DFT-r2SCAN run on V6RuGe (space group Pm-3) finished: electrons per atom (filled shells, Ge 4p) = 3.2, band centre from the Fermi level (filled shells, Ge 4p) = -4.01 eV
DFT-r2SCAN run on La2MgAu3Al4 (space group P-4m2) finished: field gradient Vzz (La) = 8.07 ×10²¹ V/m², field gradient's asymmetry (La) = 0.14, quadrupole coupling size (La) = 40.2 MHz, highest NQR line (La) = 8.59 MHz, field gradient Vzz (Mg) = -1.29 ×10²¹ V/m², field gradient's asymmetry (Mg) = 0.00
DFT-r2SCAN run on Cu3TiS4 (space group P-43m) finished: interband ε2 (0.5 eV) = 14, interband ε2 (0.75 eV) = 14, interband ε2 (1 eV) = 5.9, interband ε2 (1.25 eV) = 4.1, interband ε2 (1.5 eV) = 2.4, interband ε2 (2 eV) = 11
DFT-r2SCAN run on cubic CuCo₅S₈ (space group F4̄3m) finished: nearest neighbours (Co–S) = 2.22 Å, nearest neighbours (Cu–S) = 2.25 Å
r²SCAN+rVV10 run on rhombohedral Rb₃Li₃Sb₂ (space group R3̄m) finished: electrons per atom (filled shells, Rb 4p) = 6.0, band centre from the valence band top (filled shells, Rb 4p) = -11.60 eV, electrons per atom (filled shells, Sb 5s) = 1.7, band centre from the valence band top (filled shells, Sb 5s) = -7.38 eV, electrons per atom (filled shells, Sb 5p) = 4.7, band centre from the valence band top (filled shells, Sb 5p) = -0.43 eV
DFT-r2SCAN run on tetragonal LaAu₂InGe (space group P4/nmm) finished: bulk modulus = 93 GPa
DFT-r2SCAN run on tetragonal MgNi₄Zn₅ (space group P4/mmm) (remark: elastically unstable) finished: density = 7.73 g/cm³
DFT-r2SCAN run on hexagonal LaMgNi₂ (space group P6₃/mmc) finished: states at the Fermi level = 0.55 per eV per atom